First-principles data

crystal, symmetry, case, method, remark, heat of formation [eV atom⁻¹], experiment
orthorhombic CsYbI3, #62, -, DFT (LDA), doubtful: it includes the strain energy of another functional's geometry, -1.94, -
orthorhombic Fr9Bi2Sb, #71, -, OFR2, doubtful: it includes the strain energy of another functional's geometry, -0.35, -
tetragonal ordered In0.8Al0.2P, #119, -, DFT-r2SCAN, -, -0.43, -
monoclinic Na4La2TcReN8, #5, -, PET-OMat-S (machine-learned potential), -, -0.62, -
tetragonal PbSnO3 (lead metastannate), #140, -, DFT-PBEsol, -, -1.49, -
half-Heusler ZrNiBi, -, -, PET-OMat-S (machine-learned potential), -, -0.31, -
monoclinic Zr3Ti2Al3, #5, -, DFT-r2SCAN, -, -0.33, -
tetragonal Ti5AuIn4, #123, -, DFT-PBEsol, -, -0.27, -
triclinic As2OS2, #1, "free-standing 2D crystal, thickness 1 layer", rVV10, -, -0.46, -
orthorhombic LiCd2GaSe2S2, #42, -, DFT-PBEsol, -, -0.78, -
monoclinic MoPt2Se5Te, #8, -, MACE-MPA-0 (machine-learned potential), doubtful: it includes the strain energy of another functional's geometry, -0.32, -
Pd10ZnAg, C2/m, -, r2SCAN+SOC, -, -0.13, -
cubic RhPtGe, #216, -, r2SCAN+SOC, -, -0.48, -
In2AlGaSe4, P1, -, DFT-HSE06, doubtful: it includes the strain energy of another functional's geometry, -0.66, -
triclinic ordered Al0.5Ga0.5NbO4, #2, -, DFT-r2SCAN, -, -2.87, -
monoclinic BaCuSbTe3, #11, -, DFT-r2SCAN, doubtful: it includes the strain energy of another functional's geometry, -0.74, -
tetragonal Sr3Sc2O5Te, #123, -, DFT-r2SCAN, -, -3.23, -
orthorhombic SrGaSb, #62, -, DFT-r2SCAN, -, -0.80, -
monoclinic ZrTeS4, #10, "free-standing 2D crystal, thickness 1 layer", DFT (LDA), -, -0.81, -
orthorhombic Ti2ZnGe3, #38, -, DFT-HSE06, doubtful: it includes the strain energy of another functional's geometry, -0.41, -
Ca2IrPdZn, Imm2, -, PET-MAD-S 1.6 (machine-learned potential), -, -0.61, -
orthorhombic Sr2Cu2Zn, #71, -, r2SCAN+SOC, doubtful: it includes the strain energy of another functional's geometry, -0.10, -
tetragonal TlInF3, #139, -, DFT-r2SCAN, -, -2.32, -
Cs2WBr6, Fm-3m, -, rVV10, doubtful: it includes the strain energy of another functional's geometry, -1.36, "formation enthalpy -1132 kJ/mol (single crystal, 298 K)"